Computed values

| Crystal | Symmetry | System | Theory | Remark | Result | experiment |
|---|---|---|---|---|---|---|
| L12 CdPt3 | - | biaxially strained by +1.6% in the (001) plane | HSE06 | - | calculated VBM–CBM gap 0.00 eV | - |
| Ge5SSeTe3 | Cm, #8 | biaxially strained by -2% in the (001) plane | r2SCAN+SOC | - | atomic volume 25.4 Å3/atom | - |
| Cl6HgPt | C2/m, #12 | +3% [001] uniaxial strain, lateral dimensions fixed | rVV10 | without LO-TO splitting | highest optical phonon frequency at Γ 304 cm⁻¹ | - |
| Ca2O6RuZn | I4/m, #87 | - | optB86b-vdW | - | near-Fermi-level density of states (DOS, window half-width ≈ 0.2 eV) 0.365 states/eV per atom; spin polarization near EF 93.42 %; maximum atom-resolved spin moment 1.275 μ_B | - |
| Al2BPAs2 | P3m1 | at 3 GPa | PET-MAD-S 1.6 (machine-learned potential) | - | atomic volume 18.5 Å3/atom | - |
| AgI6LiPb2 | R3, #146 | 6 GPa | HSE06 | - | calculated minimum direct band gap 3.361 eV | - |
| CoRuSc2 | Fm-3m, #225 | - | PBEsol | - | C44 56.82 GPa; Poisson's ratio from the Hill-averaged bulk and shear moduli 0.302; polycrystalline longitudinal sound velocity 5.848 km/s; polycrystalline transverse sound velocity 3.114 km/s; θD from elastic constants 417.8 K | - |
| molybdenum trioxide (MoO3) | P6_3, #173 | biaxially strained by -2.4% in the (10-10) plane | HLE16 | - | calculated VBM–CBM gap 2.09 eV | unstrained MoO3 (α, Pnma): band gap 3.1 eV |
| strontium sulfate (SrSO4) | I4_1/amd, #141 | fixed CaSO4 cell | HSEsol | - | calculated VBM–CBM gap 8.44 eV | - |
| Ca2IN | P6_3/mmc, #194 | 0.5 GPa | r²SCAN | - | volume change -0.888 % | - |
| Ca2MgS3 | P-3m1 | - | r²SCAN | - | E_f -2.17 eV/atom | - |
| Br2CsFSn | P2_1/m, #11 | 6 GPa | LDA | - | atomic volume 23.9 Å3/atom | - |